* PtSi3As2 in P1, triclinic, V_Pt defect, 1a (0, 0, 0): r2SCAN with HSE06 band edges ZPL energy for hole capture by the -1 charge state 0.51 eV, Franck–Condon relaxation energy on hole trapping by the -1 charge state 0.21 eV, average vibrational quantum for hole capture by a center of charge -1 26 meV, Huang–Rhys factor S (lower bound, hole capture, q = -1) 8.2, classical hole capture barrier from the configuration coordinate diagram (initial charge -1) 0.10 eV, PL peak position for radiative hole capture by the -1 charge state 0.29 eV